{"compound": "(101) face of low cristobalite (SiO2) bearing 4.9 Cl atoms per nm²", "system": "etch step (*O)3SiCl + HF(g) → (*O)2SiClF + *OH (HF breaking the Si-O back bond), 1.63 nm² supercell", "method": "r2SCAN+rVV10", "highest occupied orbital energy of the initial slab on the absolute vacuum scale [eV]": -8.57, "E_LUMO (slab, before reaction, vs. vacuum) [eV]": -1.77, "Δμ_⊥ per cell (initial surface → TS, outward positive) [e Å]": -0.09}